Computed values

Calculations on Ti5Co2Pd13 in #12 (u: 7.9, double counting: fixed, bands: pbesol, kelvin: 600) with PBEsol+DMFT at 600 K with U = 7.9 eV and a fixed double counting yield a relative DMFT spectral weight of the magnetic ions at the poorer gap edge (taken as 0 for no gap or a gap set by a wide band) of 0.00 %.

With HSE06, we obtain for AlP3O6F6 in #167 a theoretical E_gap of 7.93 eV.

With r2SCAN, we obtain for BiRuO4 in #4 a max. atomic moment of 1.29 μB, a magnetic polarization J of 0.00 T and a ferromagnetic stabilization energy relative to the lowest competing magnetic order of -149 meV per magnetic atom.

Calculations on CoNi2Zn in #225 (double counting: fixed, bands: r2scan, kelvin: 600) with r2SCAN+DMFT at 600 K with a fixed double counting yield a relative DMFT spectral weight of the magnetic ions at the poorer gap edge (taken as 0 for no gap or a gap set by a wide band) of 0.00 % and an average long-lived magnetic moment of the Co atoms from DMFT of 1.36 μB.

Calculations on ZnSnS in #4 with r2SCAN+rVV10 yield an average volume per atom of 24.8 Å³/atom.

With r2SCAN, we obtain for a (110)-oriented surface of FeCo10B3 in #225 a specific surface energy of 2.58 J m⁻².

With PBEsol, we obtain for VPdSi in #62 a D_calc of 7.51 g/cm3, an E_hull (compound itself excluded from the hull) of 123 meV per atom and a DOS at the Fermi level of 0.62 per eV per atom.

Calculations on Ba2MoN2 in #18 with r2SCAN yield a D_calc of 4.66 g/cm3, an E_hull (compound itself excluded from the hull) of 61 meV per atom, a cohesive energy per atom of 4.66 eV per atom and a DOS at the Fermi level of 0.14 per eV per atom.